Within rev-vdW-DF2, an ordered monolayer of the thiol C12H23F3S (R-SH → RS* + ½ H2, R = 12,12,12-trifluorododecyl) on bare Ag(111) (3.97 molecules per nm², 2 per cell) (remark: this kind of calculation missed its lab check; without the metal adatoms that real thiolates bind; such tilts were far too large) is found to have an average tilt of the tails away from the perpendicular to the surface of 47 °.
Within rev-vdW-DF2, an ordered monolayer of the amine C18H39N (R-NH2 → RNH2*, R = octadecyl) on clean Al(111) single-crystal surface (4.15 molecules per nm², 2 per cell) (remark: this kind of calculation missed its lab check; such tilts were far too large) is found to have an average tilt of the tails away from the perpendicular to the surface of 43.5 °.
An ordered monolayer of the sulfonic acid C8H18O3S (R-SO3H → RSO3* + ½ H2, R = octyl) on unfunctionalized RuAl(110) (3.19 molecules per nm², 2 per cell) was studied in rev-vdW-DF2 (remark: this kind of calculation missed its lab check; r2SCAN+rVV10's magnetism here may be an artefact; such tilts were far too large), where its average tilt of the tails away from the perpendicular to the surface equals 57 °.
Within rev-vdW-DF2, an ordered monolayer of the carboxylic acid C5H10O2 (R-COOH → RCOO* + H*, R = butyl, H* on a surface anion) on unfunctionalized GaN(10-10) (4.06 molecules per nm², 2 per cell) (remark: this kind of calculation missed its lab check; such tilts were far too large) is found to have an average tilt of the tails away from the perpendicular to the surface of 48 °.
Within rev-vdW-DF2, an ordered monolayer of the carboxylic acid C13H10O2 (R-COOH → RCOO* + ½ H2, R = biphenyl-4-yl) on bare Pt(111) (4.28 molecules per nm², 2 per cell) (remark: this kind of calculation missed its lab check; such tilts were far too large) is found to have an average tilt of the tails away from the perpendicular to the surface of 5 °.
An ordered monolayer of the carboxylic acid C19H38O2 (R-COOH → RCOO* + ½ H2, R = octadecyl) on bare WC(0001), ending in W (5.47 molecules per nm², 2 per cell) was studied in rev-vdW-DF2 (remark: this kind of calculation missed its lab check; such tilts were far too large; a carboxylate has bent over, and binds through its carbon too), where its average tilt of the tails away from the perpendicular to the surface equals 27.5 °.
Within rev-vdW-DF2, an ordered monolayer of the alcohol C12H26O (R-OH → RO* + H*, R = dodecyl, H* on a surface anion) on unpassivated (110) face of rutile-structured GeO2 (4.2 molecules per nm², 3 per cell) (remark: this kind of calculation missed its lab check; sensitive to the slab's thickness; such tilts were far too large; protons moved, so the layer isn't quite the equation's product) is found to have an average tilt of the tails away from the perpendicular to the surface of 42.7 °.
An ordered monolayer of the carboxylic acid C5H10O2 (R-COOH → RCOO* + H*, R = butyl, H* on a surface anion) on uncovered (0001) surface of the hexagonal phase of La2O3 (2.99 molecules per nm², 2 per cell) was studied in rev-vdW-DF2 (remark: this kind of calculation missed its lab check; such tilts were far too large; includes a rearrangement of the surface), where its average tilt of the tails away from the perpendicular to the surface equals 68.5 °.
Within rev-vdW-DF2, an ordered monolayer of the alcohol C18H38O (R-OH → RO* + H*, R = octadecyl, H* on a surface anion) on bare rutile TiO2(110) (5.23 molecules per nm², 2 per cell) (remark: this kind of calculation missed its lab check; sensitive to the slab's thickness; such tilts were far too large; not every molecule is bonded to the surface; protons moved, so the layer isn't quite the equation's product) is found to have an average tilt of the tails away from the perpendicular to the surface of 17 °.
An ordered monolayer of the sulfonic acid C12H26O3S (R-SO3H → RSO3* + H*, R = dodecyl, H* on a surface anion) on clean β-Ga2O3(010) slab (2.91 molecules per nm², 2 per cell) was studied in rev-vdW-DF2 (remark: this kind of calculation missed its lab check; such tilts were far too large), where its average tilt of the tails away from the perpendicular to the surface equals 57 °.
An ordered monolayer of the carboxylic acid C7H6O2 (R-COOH → RCOO* + ½ H2, R = phenyl) on clean W(110) single-crystal surface (4.04 molecules per nm², 2 per cell) was studied in rev-vdW-DF2 (remark: this kind of calculation missed its lab check; such tilts were far too large; a carboxylate has bent over, and binds through its carbon too; a ring has leant over, and binds through its carbons), where its average tilt of the tails away from the perpendicular to the surface equals 40 °.
An ordered monolayer of the thiol C8H18S (R-SH → RS* + ½ H2, R = octyl) on bare CoSi2(111), ending in a Si-Co-Si trilayer (4.1 molecules per nm², 2 per cell) was studied in rev-vdW-DF2 (remark: this kind of calculation missed its lab check; such tilts were far too large), where its average tilt of the tails away from the perpendicular to the surface equals 41 °.
Within rev-vdW-DF2, an ordered monolayer of the sulfonic acid C12H26O3S (R-SO3H → RSO3* + H*, R = dodecyl, H* on a surface anion) on unpassivated (110) face of rutile-structured SnO2 (3.11 molecules per nm², 2 per cell) (remark: this kind of calculation missed its lab check; sensitive to the slab's thickness; such tilts were far too large) is found to have an average tilt of the tails away from the perpendicular to the surface of 56.5 °.
An ordered monolayer of the phosphonic acid C6H2F5O3P (R-PO(OH)2 → RPO3H* + ½ H2, R = pentafluorophenyl) on clean Au(111) single-crystal surface (3.92 molecules per nm², 2 per cell) was studied in rev-vdW-DF2 (remark: this kind of calculation missed its lab check; such tilts were far too large; without the herringbone reconstruction), where its average tilt of the tails away from the perpendicular to the surface equals 12.5 °.
Within rev-vdW-DF2, an ordered monolayer of the alkene C8H8 (Si-H* + R-CH=CH2 → Si-CH2CH2R*, R = phenyl) on Si(110), with one H on each top Si atom (3.19 molecules per nm², 2 per cell) (remark: this kind of calculation missed its lab check; such tilts were far too large) is found to have an average tilt of the tails away from the perpendicular to the surface of 45 °.
An ordered monolayer of the alcohol C8H18O (R-OH → RO* + ½ H2, R = octyl) on clean Ni(111) single-crystal surface (5.5 molecules per nm², 2 per cell) was studied in rev-vdW-DF2 (remark: this kind of calculation missed its lab check; such tilts were far too large), where its average tilt of the tails away from the perpendicular to the surface equals 21.5 °.